Simulation summary

## Si2W3 (P4/mbm, no. 127), (001) biaxial strain, ε = +1%
r2SCAN results
volume: 14.4 Å³/atom